DFT results

- MnFe2TiO6 (R3): r2SCAN+U ρ 4.92 g cm⁻³, E_compound − E_competing phases 25 meV per atom
- Ta4Ru3 (R-3m): DFT-PBEsol ρ 15.39 g cm⁻³, E_compound − E_competing phases 99 meV per atom, electronic density of states at the Fermi level N(EF) 0.65 per eV per atom
- marcasite-type RuTe2 (Pnnm): DFT-r2SCAN ρ 8.53 g cm⁻³, E_compound − E_competing phases -398 meV per atom, cohesive energy (E_coh) 4.01 eV per atom [expt.: RuTe2 (pyrite, Pa-3): density 9.066 g/cm³]
- ScOs2 (P63/mmc): DFT-r2SCAN ρ 14.26 g cm⁻³, E_compound − E_competing phases -181 meV per atom, cohesive energy (E_coh) 7.18 eV per atom, electronic density of states at the Fermi level N(EF) 0.88 per eV per atom
- Na7C8S3 (Pmm2): DFT-r2SCAN ρ 1.89 g cm⁻³, E_compound − E_competing phases 56 meV per atom, cohesive energy (E_coh) 4.88 eV per atom, electronic density of states at the Fermi level N(EF) 0.14 per eV per atom
- ordered ScTa0.25Nb0.75O4 (Pmm2): DFT-PBEsol ρ 5.26 g cm⁻³, E_compound − E_competing phases 32 meV per atom
- SmFeO3 (R3c): r2SCAN+U ρ 7.21 g cm⁻³, E_compound − E_competing phases 40 meV per atom [expt.: SmFeO3 (orthorhombic, Pnma): density 7.26 g/cm³]
- ordered CuIn0.5Al0.5Se1.5S0.5 (P1): DFT-r2SCAN ρ 5.04 g cm⁻³, E_compound − E_competing phases 25 meV per atom, cohesive energy (E_coh) 3.73 eV per atom
- Ba2AgP (Fm-3m): r2SCAN+rVV10 ρ 5.64 g cm⁻³, E_compound − E_competing phases 97 meV per atom, cohesive energy (E_coh) 3.58 eV per atom
- Ni2O3 (C2/m): r2SCAN+U ρ 5.54 g cm⁻³ [expt.: Ni2O3 (phase not stated): density 4.83 g/cm³]
- W3O6(P2O7) (Amm2): r2SCAN+rVV10 ρ 5.51 g cm⁻³, E_compound − E_competing phases 35 meV per atom, cohesive energy (E_coh) 6.17 eV per atom, electronic density of states at the Fermi level N(EF) 0.14 per eV per atom
- CuNb3O8 (P-1): DFT-r2SCAN ρ 4.72 g cm⁻³, E_compound − E_competing phases 17 meV per atom, cohesive energy (E_coh) 6.40 eV per atom
- ordered Hg0.25Cd0.5Zn0.25Se (P-42m): r2SCAN+rVV10 ρ 6.22 g cm⁻³, E_compound − E_competing phases 17 meV per atom, cohesive energy (E_coh) 2.60 eV per atom
- CsBa5Ta3Nb3O18 (Pmm2): DFT-r2SCAN ρ 7.74 g cm⁻³, E_compound − E_competing phases 36 meV per atom, cohesive energy (E_coh) 6.58 eV per atom, electronic density of states at the Fermi level N(EF) 0.26 per eV per atom
- CoO2 (Pnnm): DFT-r2SCAN ρ 5.96 g cm⁻³, E_compound − E_competing phases -11 meV per atom, cohesive energy (E_coh) 4.59 eV per atom, electronic density of states at the Fermi level N(EF) 0.14 per eV per atom
- Ti7Si4N13 (R-3m): DFT-PBEsol ρ 4.39 g cm⁻³, E_compound − E_competing phases 57 meV per atom, electronic density of states at the Fermi level N(EF) 0.24 per eV per atom
- Be4P2S (I-4m2): r2SCAN+rVV10 ρ 2.30 g cm⁻³, E_compound − E_competing phases 12 meV per atom, cohesive energy (E_coh) 4.25 eV per atom
- TiBe2C2 (P-3m1): optB86b-vdW ρ 3.68 g cm⁻³, E_compound − E_competing phases 12 meV per atom, electronic density of states at the Fermi level N(EF) 0.09 per eV per atom
- Ag2CdGeS4 (P-42m): DFT-r2SCAN ρ 4.76 g cm⁻³, E_compound − E_competing phases 32 meV per atom, cohesive energy (E_coh) 3.23 eV per atom [expt.: Ag2CdGeS4 (orthorhombic): density 4.8334 g/cm³ (calculated from X-ray cell)]
- Sc5GaGe2 (Cmcm): DFT-r2SCAN ρ 4.47 g cm⁻³, E_compound − E_competing phases -5 meV per atom, cohesive energy (E_coh) 4.66 eV per atom, electronic density of states at the Fermi level N(EF) 0.50 per eV per atom
- CaYIr3Pt (R3m): DFT-r2SCAN ρ 13.88 g cm⁻³, E_compound − E_competing phases 25 meV per atom, cohesive energy (E_coh) 6.34 eV per atom, electronic density of states at the Fermi level N(EF) 0.62 per eV per atom
- Hg2SnS2Br2 (P21/c): r2SCAN+rVV10 ρ 6.34 g cm⁻³, E_compound − E_competing phases 8 meV per atom, cohesive energy (E_coh) 2.51 eV per atom
- Cu13Mg6Co3RhSb3O26 (R3): r2SCAN+U ρ 5.73 g cm⁻³, E_compound − E_competing phases 40 meV per atom
- Ca2ZnFeSi4O12 (C2): r2SCAN+U ρ 3.75 g cm⁻³, E_compound − E_competing phases 6 meV per atom
- Co3GeSi5 (Imm2): DFT-r2SCAN ρ 5.61 g cm⁻³, E_compound − E_competing phases 57 meV per atom, cohesive energy (E_coh) 4.90 eV per atom, electronic density of states at the Fermi level N(EF) 0.32 per eV per atom
- Co6Ni8CuGa (I4/mmm): DFT-r2SCAN ρ 9.11 g cm⁻³, E_compound − E_competing phases 69 meV per atom, cohesive energy (E_coh) 4.54 eV per atom, electronic density of states at the Fermi level N(EF) 0.70 per eV per atom
- TiGeO3 (R3m): r2SCAN+rVV10 ρ 4.63 g cm⁻³, E_compound − E_competing phases 159 meV per atom, cohesive energy (E_coh) 5.94 eV per atom
- LiCuO2 (R-3m): r2SCAN+U ρ 4.97 g cm⁻³
- FeBeSi (Fdd2): DFT-r2SCAN ρ 5.38 g cm⁻³, E_compound − E_competing phases -12 meV per atom [expt.: FeBeSi (Γ): density 5.13 g/cm³]
- WO3 (P6): DFT-r2SCAN ρ 6.73 g cm⁻³, E_compound − E_competing phases 10 meV per atom, cohesive energy (E_coh) 6.43 eV per atom [expt.: WO3 (P21/c): density 7.16 g/cm³, cohesive energy 2439.8 kJ/mol (standard enthalpy of atomisation at 298 K)]
- CuCrS2 (R3m): r2SCAN+rVV10 ρ 4.62 g cm⁻³, E_compound − E_competing phases 14 meV per atom, cohesive energy (E_coh) 4.28 eV per atom
- NaBa2SrTi2Ta2O12 (P-4m2): DFT-r2SCAN ρ 6.75 g cm⁻³, cohesive energy (E_coh) 6.56 eV per atom, electronic density of states at the Fermi level N(EF) 0.202 per eV per atom